DFT results

With r2SCAN meta-GGA, we obtain for BaPt5Si12 [C2/m] a barium 5p occupation number per atom of 5.9, a Ba 5p-band center vs. EF (occupied states) of -13.47 eV, a platinum 5d occupation number per atom of 8.9, a Pt 5d-band center vs. EF (occupied states) of -4.88 eV, a silicon 3p occupation number per atom of 2.8 and a Si 3p-band center vs. EF (occupied states) of -4.31 eV.
Calculations on La3Ag4Sn4 [Immm, orthorhombic] with r2SCAN meta-GGA yield a lanthanum 5d occupation number per atom of 2.2, a La 5d-band center vs. EF (occupied states) of -2.05 eV, a lanthanum 4f occupation number per atom of 0.1, a La 4f-band center vs. EF (occupied states) of -1.51 eV, a silver 4d occupation number per atom of 9.8 and an Ag 4d-band center vs. EF (occupied states) of -4.94 eV.
With r2SCAN meta-GGA, we obtain for La4Ir2Sn3Ge2 [C2/m, monoclinic] a germanium 4p occupation number per atom of 2.7 and a Ge 4p-band center vs. EF (occupied states) of -2.90 eV.
Calculations on V4As3 [C2/m, monoclinic] with r2SCAN meta-GGA yield a vanadium 3d occupation number per atom of 4.0, a V 3d-band center vs. EF (occupied states) of -1.90 eV, an arsenic 4s occupation number per atom of 1.6, an As 4s-band center vs. EF (occupied states) of -11.82 eV, an arsenic 4p occupation number per atom of 3.8 and an As 4p-band center vs. EF (occupied states) of -3.98 eV.
Calculations on Sr2Mg4Sn3Bi [P-4m2] with r2SCAN meta-GGA yield a tin 5s occupation number per atom of 1.7, a Sn 5s-band center vs. EF (occupied states) of -7.39 eV, a tin 5p occupation number per atom of 4.2, a Sn 5p-band center vs. EF (occupied states) of -2.08 eV, a bismuth 6s occupation number per atom of 1.9 and a Bi 6s-band center vs. EF (occupied states) of -11.39 eV.
With r2SCAN meta-GGA, we obtain for Rh2NbSn [I4/mmm, tetragonal] a tin 5p occupation number per atom of 2.8 and a Sn 5p-band center vs. EF (occupied states) of -4.36 eV.
Calculations on Ba6RhPdAg2 [P21/c, monoclinic] with r2SCAN meta-GGA yield a barium 5p occupation number per atom of 6.0, a Ba 5p-band center vs. EF (occupied states) of -14.18 eV, a rhodium 4d occupation number per atom of 9.1, a Rh 4d-band center vs. EF (occupied states) of -1.80 eV, a palladium 4d occupation number per atom of 9.7 and a Pd 4d-band center vs. EF (occupied states) of -2.83 eV.
With r2SCAN meta-GGA, we obtain for BaSr2CaIn4 [R-3m, rhombohedral] a barium 5p occupation number per atom of 5.9, a Ba 5p-band center vs. EF (occupied states) of -13.82 eV, an indium 5s occupation number per atom of 1.6, an In 5s-band center vs. EF (occupied states) of -5.15 eV, an indium 5p occupation number per atom of 2.6 and an In 5p-band center vs. EF (occupied states) of -1.24 eV.
Calculations on C4H4Ag2O4S [P21/c, monoclinic] with r2SCAN+rVV10 yield a silver 4d occupation number per atom of 9.9, a centroid of the occupied Ag 4d PDOS (E_VBM = 0) of -2.36 eV, a hydrogen 1s occupation number per atom of 0.6, a centroid of the occupied H 1s PDOS (E_VBM = 0) of -6.35 eV, a carbon 2p occupation number per atom of 2.3 and a centroid of the occupied C 2p PDOS (E_VBM = 0) of -6.35 eV.
Calculations on calcium ferrite-type magnesium aluminum oxide with r2SCAN meta-GGA yield an aluminum 3p occupation number per atom of 0.7, a centroid of the occupied Al 3p PDOS (E_VBM = 0) of -3.82 eV, an oxygen 2p occupation number per atom of 5.2 and a centroid of the occupied O 2p PDOS (E_VBM = 0) of -2.55 eV.
Calculations on La2Mn2O7 [Fd-3m, cubic] with r2SCAN+U yield a lanthanum 5d occupation number per atom of 1.1, a centroid of the occupied La 5d PDOS (E_VBM = 0) of -2.59 eV, a lanthanum 4f occupation number per atom of 0.2, a centroid of the occupied La 4f PDOS (E_VBM = 0) of -1.61 eV, a manganese 3d occupation number per atom of 4.8 and a centroid of the occupied Mn 3d PDOS (E_VBM = 0) of -3.51 eV.
Calculations on Rb4BaPu3O12 [R-3, rhombohedral] with r2SCAN+U yield a plutonium 5f occupation number per atom of 4.8, a centroid of the occupied Pu 5f PDOS (E_VBM = 0) of -2.16 eV, an oxygen 2p occupation number per atom of 4.6 and a centroid of the occupied O 2p PDOS (E_VBM = 0) of -2.63 eV.
With r2SCAN meta-GGA, we obtain for Ce3N4 [R-3m, rhombohedral] a cerium 5d occupation number per atom of 1.8, a centroid of the occupied Ce 5d PDOS (E_VBM = 0) of -2.48 eV, a cerium 4f occupation number per atom of 0.9, a centroid of the occupied Ce 4f PDOS (E_VBM = 0) of -1.15 eV, a nitrogen 2p occupation number per atom of 3.8 and a centroid of the occupied N 2p PDOS (E_VBM = 0) of -1.75 eV.
Calculations on C6H12N4O6 [P21/c] with r2SCAN+rVV10 yield a carbon 2p occupation number per atom of 2.1, a centroid of the occupied C 2p PDOS (E_VBM = 0) of -5.29 eV, a hydrogen 1s occupation number per atom of 0.5, a centroid of the occupied H 1s PDOS (E_VBM = 0) of -6.92 eV, an oxygen 2p occupation number per atom of 4.7 and a centroid of the occupied O 2p PDOS (E_VBM = 0) of -3.23 eV.
With r2SCAN meta-GGA, we obtain for Hg3Tl [Pm-3m, cubic] a mercury 5d occupation number per atom of 10, a Hg 5d-band center vs. EF (occupied states) of -7.26 eV, a thallium 6s occupation number per atom of 2.0, a Tl 6s-band center vs. EF (occupied states) of -6.19 eV, a thallium 6p occupation number per atom of 2.1 and a Tl 6p-band center vs. EF (occupied states) of -3.56 eV.
With r2SCAN meta-GGA, we obtain for Sc5ZrIn3 [P63/mcm] an indium 5p occupation number per atom of 2.8 and an In 5p-band center vs. EF (occupied states) of -1.93 eV.